First-principles data

We ran r2SCAN+rVV10 on a surface Al atom (bonded to 6 Ru and 3 Al, and to C and Co of the adsorbate; 0.1 Å below the adsorbate-free surface's top heavy atom) beside reacted Co(CO)3(NO) (split into C2CoNO3 (on Al and Ru) and CO (on Ru)) on clean RuAl(110) (θ = 1.00 nm⁻²) (remark: other products may be lower) and found that its shortest bond length Al-Ru is 2.45 Å, its longest bond length Al-Ru is 2.66 Å, its shortest bond length Al-Al is 2.81 Å, its longest bond length Al-Al is 2.95 Å, its bond length Al-C (to the adsorbate) is 2.35 Å and its bond length Al-Co (to the adsorbate) is 2.52 Å.